| Crystal | Space group | Theory | ΔE_f [eV/atom] |
|---|---|---|---|
| NaSeO3 | P21/m | r2SCAN | -1.21 |
| Cs2MnRhH6 | C2/m | r2SCAN | -0.27 |
| LuAc2ScO6 | C2/m | HSE06 | -3.47 |
| B9O13Cl | C2 | r2SCAN+rVV10 | -2.49 |
| KTiF5 | Imma | r2SCAN+U | -3.54 |
| Cs2AgMnCl5 | Pmn21 | r2SCAN | -1.70 |
| NaNiCo2O6 | C2/m | r2SCAN | -1.32 |
| LuNi2B2 | C2/c | r2SCAN | -0.59 |